DFT results

Calculations on CrRbSe2O8 (space group P-3, No. 147) with PBEsol+DMFT yield a maximum long-time d-shell magnetic moment in the paramagnetic phase of 2.922 μ_B and a largest equal-time local magnetic moment of any d shell of 3.064 μ_B.
With SevenNet-0 (machine-learned potential), we obtain for GaZn2AgO4 (space group I-42m, No. 121) an elastic tensor component C44 of 38.89 GPa, a νH of 0.389, a polycrystalline longitudinal sound velocity of 5.155 km/s, a transverse acoustic velocity vT in polycrystalline form of 2.198 km/s and a ΘD (elastic) of 312.9 K.